First-principles data

| Formula | Space group | Method | Magnetic moment [μB per atom] |
|---|---|---|---|
| LiCdInF6 | R3 | r²SCAN | 0.00 |
| Hg3Au2S4 | P-42c | r²SCAN+rVV10 | 0.00 |